At the r²SCAN level, ScSi$_{2}$ (space group Cmcm) shows a mean energy of a set of vacancies of 1.85 eV.

According to r²SCAN, LuFeCo (space group Imma) has a mean energy of a set of vacancies of 2.37 eV.

At the r²SCAN level, TiTaMo$_{4}$ (space group Cmmm) shows a mean energy of a set of vacancies of 3.86 eV.

At the r²SCAN level, LaThGe$_{2}$ (space group Cmcm) shows a mean energy of a set of vacancies of 2.22 eV.

At the GGA-PBEsol level, Y$_{5}$Sn$_{4}$ (space group Pnma) shows a mean energy of a set of vacancies of 1.65 eV.

According to r²SCAN, Y$_{4}$ScSi$_{3}$ (space group I4/mcm) has a mean energy of a set of vacancies of 1.71 eV.

According to r²SCAN, Ho$_{3}$YBe$_{4}$Si$_{4}$ (space group P$\bar{3}$m1) has a mean energy of a set of vacancies of 2.66 eV.

According to r²SCAN, Ti$_{3}$Mo$_{2}$Ru$_{2}$ (space group R$\bar{3}$m) has a mean energy of a set of vacancies of 2.99 eV.